ScGa3Zn2O8 [R-3m, No. 166], in the Zn2Ga3AlO8 lattice | HSE06+BSE | refractive index at 589 nm with excitons 1.976
Ga2ZnSiN4 [I-42m, No. 121] | G0W0+BSE | refractive index at 589 nm with excitons 2.248
ordered Ga0.25Al0.75N [P-43m, No. 215], at 20 GPa | HSE06+BSE | refractive index at 589 nm with excitons 2.205
3C-SiC [F-43m], +1.5% biaxial strain in the (110) plane | HSE06+BSE | refractive index at 589 nm with excitons 2.768 [experiment: unstrained SiC (cubic, F-43m): refractive index = 2.65 (at 589 nm)]
ordered Mg0.25Zn0.75O [P-43m, No. 215], at 8 GPa | HSE06+BSE | refractive index at 589 nm with excitons 2.079
Mg2SiO4 (magnesium orthosilicate) [Fddd, No. 70] | HSE06+BSE | refractive index at 589 nm with excitons 1.753 [experiment: Mg2SiO4 (forsterite): refractive index = 1.67 (at 589 nm, single value for birefringent crystal)]
CdHfO3 (cadmium hafnate) [R-3, No. 148] | HSE06+BSE | refractive index at 589 nm with excitons 2.218
gamma-yttrium disilicate | HSE06+BSE | refractive index at 589 nm with excitons 1.828 [experiment: Y2Si2O7 (phase not stated): refractive index = 1.738 (at 589 nm, middle principal value)]